compound, case, theory, remark, wavenumber of the stiffest harmonic H mode [1/cm], Bader charge of H [e]
V_O–H complex with a single H in a-InGaZnO4 (quenched at 3 K/ps), "q = -1, H–Zn = 1.62 Å, H–In = 2.11 Å, nearest O at 2.48 Å from H", DFT (r2SCAN), a learned potential made the glass; this method's wavenumbers just missed their lab check, 1558, -0.44
hydrogen interstitial (H_i) in a-In-Ga-Zn-O with In:Ga:Zn = 5:1:3, "q = -1, H–In = 1.78 Å, H–Zn = 1.86 Å, nearest O at 2.48 Å from H", DFT (r2SCAN), a learned potential made the glass; this method's wavenumbers just missed their lab check, 1600, -0.39